{"compound": "monoclinic Mg2AgInSe4", "space_group": "Cm", "system": "Cu replacing Ag, 1/4 substitution", "method": "PBEsol", "calculated gap between filled and empty levels [eV]": 0.030}
{"compound": "HgZn7SeTe7", "space_group": "Pm", "system": "Bi substituting for Te (site 3 of 7), 1 in 14", "method": "MGGAC", "calculated gap between filled and empty levels [eV]": 0.000}
{"compound": "6H-SiC", "space_group": "P63mc", "system": "Li substituting for Si (site 1 of 3), 1 in 24", "method": "DD-RSH-CAM", "calculated gap between filled and empty levels [eV]": 0.000, "largest spin moment on one atom [μB]": 0.275}
{"compound": "tetragonal AgGaS2", "system": "Mo replacing Ga, 1/10 substitution", "method": "GW (G0W0@r2SCAN)", "calculated gap between filled and empty levels [eV]": 0.506}
{"compound": "orthorhombic In2Ga5As6Sb", "space_group": "Imm2", "system": "neutral As-site vacancy (site 6 of 6), 28-atom host supercell", "method": "HSE06", "calculated gap between filled and empty levels [eV]": 0.000}
{"compound": "LiNbO2", "space_group": "P63/mmc", "system": "Pb substituting for Nb, 1 in 8", "method": "HSE06", "calculated gap between filled and empty levels [eV]": 0.000, "net spin moment of the cell [μB]": 1, "largest spin moment on one atom [μB]": 0.121}
{"compound": "Cd2Hg2ZnTe5", "space_group": "I-4m2", "system": "As substituting for Te (next to 4 Hg), 20% As", "method": "MS2", "calculated gap between filled and empty levels [eV]": 0.000}
{"compound": "triclinic Si8Ge3Sn5", "space_group": "P1", "system": "neutral Si-site vacancy (site 1 of 8), 32-atom host supercell", "method": "HSE06", "calculated gap between filled and empty levels [eV]": 0.000}
{"compound": "monoclinic In2Ga3P4Sb", "space_group": "Cm", "method": "PBEsol", "calculated gap between filled and empty levels [eV]": 0.000}
{"compound": "triclinic Ac2MnO2Se2", "space_group": "P-1", "system": "neutral Ac-site vacancy, 28-atom host supercell", "method": "PBEsol", "calculated gap between filled and empty levels [eV]": 0.198}
{"compound": "Ga3Al2N2As3", "space_group": "Cm", "method": "HSE06", "calculated gap between filled and empty levels [eV]": 0.000}
{"compound": "wurtz-stannite AgCd2GaS4", "system": "C replacing S (site 1 of 3), 1/16 substitution", "method": "HSE06", "calculated gap between filled and empty levels [eV]": 1.138, "net spin moment of the cell [μB]": 2, "largest spin moment on one atom [μB]": 0.923}